DFT results

Compound & Symmetry & Case & Theory & Remark & Result \\
\hline
MoS₂ in the monolayer limit & - & one impact of a neutral 25 eV Ar atom, incident along the normal, on a line that passes 1.44 Å from S at the top and 1.89 Å from S at the top, slab at 0 K, at the moment of the greatest force on the projectile & r2SCAN+rVV10 on r2SCAN geometries & not checked against measurements; one trajectory, not a mean & potential energy referenced to the undisturbed surface and a distant projectile 10.07 eV \\
clean Mo(110) & - & MoCl5 adsorbed on a full inhibitor layer of C6H6 (bound by C6H6 → C6H5* + ½ H2; 2.6 per nm²), less one molecule per cell,, in-plane cell area 1.54 nm² & transition-state theory on optB88-vdW//r2SCAN+rVV10 & not checked against measurements; with estimated vibrations & Arrhenius activation energy of molecular desorption at 400 °C 5.83 eV; lg(k_des/s⁻¹), molecular desorption, T = 250 °C -38.1; lg(k_des/s⁻¹), molecular desorption, T = 400 °C -25.6; lg(k_des/s⁻¹), molecular desorption, T = 550 °C -17.6 \\
SrHg₂In₂ & I4/mmm & relaxed using the r2SCAN functional & HSE06 + Boltzmann transport with a constant relaxation time & the same calculation in r2SCAN missed its lab check on Hall coefficients for a constant mean free path; a component's sign depends on the scattering that is assumed & initial slope dρ_H/dB of the ordinary Hall resistivity for B ∥ a at 295 K (negative if electron-like) 2.55 ×10⁻¹⁰ m³/C; 295 K low-field ordinary Hall coefficient (B along c, electrons negative, holes positive) -0.709 ×10⁻¹⁰ m³/C; direction-averaged ordinary low-field Hall coefficient RH at 295 K (negative for electrons) 1.47 ×10⁻¹⁰ m³/C \\
4H-SiC(0001), with one H on each top Si atom, after replacing 12.2 H per nm² by F & - & removal of one surface atom as SiF4(g), 0.98 nm² slab cell & RPBE//r2SCAN+rVV10 & not checked against measurements; a rebuilt layer, which a real surface needn't reach; an upper bound; on the hexagonally stacked one of this polytype's two terraces & lowest removal energy found among the sites, with any ligands supplied by the surface 7.59 eV \\
regular Al-O bond near the interface of Al2O3 on Al0.25Ga0.75N(0001) & - & 1.6 Å into the amorphous Al2O3 from interface 1, the Ga face, (0001), of Al0.25Ga0.75N against Al2O3, total charge 0, reaction: among the atoms of Al-O + H2O, a step that breaks Ga-O, O-Al, O-Al, Al-O and O-H and forms Ga-O, Al-O, O-H, O-Al, Al-O, Al-O and Al-O & HISS & one path at one site in one model; not checked against measurements & reaction energy -0.59 eV \\
O adatom on Ru(0001) at an initial EtCp coverage of 1.3 nm⁻² & - & slab cell with a surface area of 1.59 nm² & optB88-vdW//rev-vdW-DF2 & the same calculation in rev-vdW-DF2 missed its lab check on clean surfaces & reaction energy of formation from gaseous H₂O and gaseous H₂ -0.72 eV \\
P42/nmc-phase HfO₂ whose cation sites are 6.25% Mg and whose O sites are 3.12% vacant, the vacancies compensating the dopant & - & epitaxially strained to the (001) plane of the polar phase at 0% biaxial strain, in its own lowest-energy orientation, single Hf₃₀Mg₂O₆₂ SQS & r²SCAN & not checked against measurements; the tetragonal cell is distorted, and is tetragonal only on average & ε∞ (mean) 4.57 \\
the reaction SiF2I2* → SiFI2* + F* on Si-terminated CoSi2(111) & - & - & harmonic transition-state theory on RPBE//rev-vdW-DF2 & the path may rise further; only an estimate, as no saddle converged & log10 of the backward rate constant in site⁻¹ s⁻¹ at 300 °C and unit coverages -1.7; reactive sticking coefficient at 300 °C (log10) -18.2 \\
H₂S on the unhydrogenated diamond(100) (2×1) surface with symmetric C–C dimers & - & not dissociated, surface concentration 0.99E14 cm-2 & r2SCAN+rVV10 & a lower magnetic state wasn't used; at best metastable, as a reacted form is lower in r2SCAN+rVV10 & Bader charge on the adsorbate (net, positive for electron loss) 0.05 e; change in vacuum level on adsorption -0.20 eV \\
isolated O⁰–Ga⁰ atom pair & - & lowest-energy state found, zero impact parameter, as a function of c.m. collision energy & scalar-relativistic LDA & not checked against measurements & minimum approach distance at an energy of 1000 eV 0.393 Å; minimum approach distance at an energy of 3000 eV 0.2502 Å \\
clean amorphous InGaZnO₄ & - & C atom (bonded to 2 H, C and In, and to Zn of the surface) of intact adsorbed InEt3, at a coverage of 0.86/nm² & PBEsol ΔSCF on r2SCAN+rVV10 geometries & its lab check passed, but had no case like this; one small patch, and a learned potential made the glass; at best metastable, as a reacted form is lower & carbon 1s ionisation energy referred to the adsorbate-free surface's vacuum level after calibration against a single measured line 289.69 eV \\
isolated La⁰–Pt⁰ atom pair & - & lowest state found, positive when the dipole vector (− to +) points toward Pt & scalar-relativistic r2SCAN & - & net electric dipole at a pair distance of 1.5 Å -7.12 D; net electric dipole at a pair distance of 1.6 Å -1.92 D; net electric dipole at a pair distance of 1.8 Å -1.71 D; net electric dipole at a pair distance of 2 Å -2.00 D; net electric dipole at a pair distance of 2.2 Å -2.74 D \\